Calculated properties

Crystal	System	Method	Remark	Surface excess stress parallel to the cell edge of length 4.58 Å (positive values indicate tension) [N/m]	Transverse surface stress (90° to the 4.58 Å cell axis, tensile > 0) [N/m]	Magnitude of the shear component of the surface stress along the 4.58 Å axis [N/m]
a free-standing (101) film of 10 cation layers cut from rutile (P42/mnm) TiO2	bare	r2SCAN+rVV10	not checked against measurements	0.38	0.24	0.04